DFT results

Formula	Space group	System	measured	Theory	Calculated bandgap [eV]
CdCs2Se2	No. 72	fixed Cs2CdS2 cell	-	HSE06	3.2
V8CrW3	C2/m	-	-	PBEsol+DMFT	0.0
Ag2CaBr4	C2/m	-	-	HSE06	3.3
UGeTe	No. 139	-	-	LDA	0.0
SnBePAs	No. 9	-	-	LDA	0.7
C9H6CrO3 (benzene chromium tricarbonyl)	No. 11	at p = 1 GPa	-	LDA	3.1
CrV8	No. 139	fixed Ti8Cr cell	-	r2SCAN	0.0
ScSeF	No. 59	-	-	evGW@r²SCAN	3.5
Pb2GeO4	I4/mmm	-	-	HSE06	2.4
Zr2Si (dizirconium silicide)	No. 194	-	Zr2Si (tetragonal, I4/mcm): band gap 0 eV (metallic, no gap)	OFR2	0.0
CaS2C2O6F6	No. 148	(0001) in-plane biaxial strain of -2.4%	-	rev-vdW-DF2	6.5
Ca2CdPBi	No. 36	uniaxially strained by -2.25% along [100]	-	r2SCAN	0.4